Calculated properties

| Formula | Space group | System | Theory | Remark | Activation energy for N-vacancy-mediated diffusion at equilibrium under Ti-rich conditions, referenced to the most stable site [eV] | N-rich equilibrium activation enthalpy of diffusion via V_N, with its most stable site as the zero of energy [eV] |
|---|---|---|---|---|---|---|
| titanium nitride | Fm-3m | Sn in solid solution, rich limits set by the pure elements or spontaneous vacancies, ignoring other compounds | PBEsol on r2SCAN geometries | the same calculation in r2SCAN missed its lab check | 5.58 | 13.19 |